Simulation summary

ZnTeO$_4$ [No. 13]; GGA-PBEsol; Debye temperature from elastic constants: 463.5 K
cadmium diarsenide (CdAs$_2$) [No. 98]; PET-MAD-S 1.6 (machine-learned potential); atomic volume: 25.6 Å³ per atom
rock-salt lithium iodide; GW (G0W0 from PBE); calculated energy band gap: 5.93 eV; vs measured: band gap = 5.9 eV
Hf [Fm-3m]; PET-MAD-S 1.6 (machine-learned potential); speed of sound (longitudinal, polycrystalline): 2.929 km/s; isotropic aggregate V$_S$: 1.449 km/s; Debye temperature from elastic constants: 171.6 K; vs measured: Hf (P63/mmc): Debye temperature = 252 K (low-temperature value); Hf (hcp, P63/mmc): longitudinal speed of sound = 3671 m/s (293 K), transverse speed of sound = 2000 m/s
HfZrBSi [No. 123]; DFT-LDA; atomic volume: 16.1 Å³ per atom
SrAlSiH [No. 156], biaxial ε$_∥$ = -0.75%, (0001) plane; GGA-PBE; atomic volume: 19.0 Å³ per atom
cubic gallium(III) arsenide; PET-OMAD-S (machine-learned potential); Voigt-Reuss-Hill Poisson ratio ν$_{VRH}$: 0.254; speed of sound (longitudinal, polycrystalline): 4.635 km/s; isotropic aggregate V$_S$: 2.662 km/s; Debye temperature from elastic constants: 310.9 K; vs measured: Poisson's ratio = 0.29 (sphalerite), longitudinal speed of sound = 5.24 km/s, transverse speed of sound = 3.35 km/s (300 K), Debye temperature = 344 K (cubic)
SnCdZnTe3 [P3m1]; PET-OMAD-S (machine-learned potential); enthalpy of formation: -0.22 eV/atom
ZrV$_2$C$_3$ [No. 139]; DFT-LDA; calculated energy band gap: 0.00 eV
zinc-blende gallium(III) phosphide [No. 216], biaxial ε$_∥$ = -1.2%, (001) plane; PBE0@PBE; calculated direct band gap: 3.563 eV; vs measured: unstrained GaP (F-43m): smallest direct gap = 2.77 eV (E0 transition)
NbCo$_2$Al [No. 123]; GGA-PBEsol; Debye temperature from elastic constants: 509.8 K
niobium subcarbide (Nb$_2$C) [No. 164]; r²SCAN; phonon-limited in-plane resistivity ρ$_{ab}$ at 300 K: 24.56 μΩ-cm; 300 K lattice-scattering resistivity along c: 20.38 μΩ-cm; electron-phonon coupling constant λ: 0.207; electron mean free path λ (300 K): 12.99 nm; vs measured: Nb2C (hcp, P63/mmc): resistivity = 65 μΩ cm (298 K)
half-Heusler lithium magnesium nitride; DFT-LDA (remark: without LO-TO splitting); highest-frequency Γ mode without LO–TO splitting: 509 1/cm
zinc-blende aluminum arsenide [No. 216]; GGA-PBEsol; unit-cell edge length a: 5.681 Å; ρ: 3.691 g/cm^3; average nearest-neighbor distance: 2.460 Å; As–neighbour distance averaged over the 4 closest atoms: 2.460 Å; vs measured: a = 5.662 Å (sphalerite, 298 K), density = 3.76 g/cm³ (cubic, 300 K)
Ti3NbCN3 [P4mm]; SevenNet-l3i5 (machine-learned potential); bulk modulus B$_0$: 294 GPa
InAlP$_2$ [No. 156]; GGA-PBE; electron effective mass: 0.13 m0